- yttrium zirconium nitride Y₄ZrN₅ in No. 87, (001) surface plane: RPBE DFT-RPBE adsorption energy E_ads of H 0.11 eV
- BHf₃N₃Y (100) surface in No. 221, slab: large: RPBE DFT-RPBE adsorption energy E_ads of H -0.26 eV, DFT-RPBE adsorption energy E_ads of S -1.73 eV, difference in energy of adsorption (H minus S) at the GGA-RPBE level 1.47 eV